Calculated properties

We ran DFT-HSE06 on holes in PrCuO2 [R-3m] and found that its maximum S²σ/τ at 300 K is 30 ×10¹⁰ W/(m K² s), its maximum S²σ/τ at 600 K is 54 ×10¹⁰ W/(m K² s) and its maximum S²σ/τ at 900 K is 68 ×10¹⁰ W/(m K² s).
When holes in CuAuSe4 [P21/m, no. 11] is calculated with r²SCAN+SOC (remark: The undoped crystal's own electrons and holes change the coefficient by 10 μV/K or more up to 10¹⁹ per cm³ at 300 K, up to 10²⁰ at 600 K and up to 10²⁰ at 900 K, and the second set's often at heavier doping and lower temperature too. Those values, of which some even have their sign reversed, hang on the gap, and on giving electrons and holes the same relaxation time. r2SCAN usually makes a gap too narrow. HSE06 gives these bands a gap of 0.52 eV), the peak τ-scaled power factor σS²/τ at 600 K under the constraint abs(S) ≥ 100 μV K⁻¹ is 16 ×10¹⁰ W/(m K² s).